First-principles data

- tetragonal Sn4Ag3ScLa2 [P-4m2]: r²SCAN CIELAB lightness L* 78, a* -3, color parameter b* 5, C* (CIELAB color) 5
- SrLa2Zn6 [P6/mmm]: r²SCAN elastic modulus c11 97.7 GPa, elastic modulus c12 42.9 GPa, elastic modulus c13 36.6 GPa, elastic modulus c33 51.6 GPa, elastic modulus c44 9.3 GPa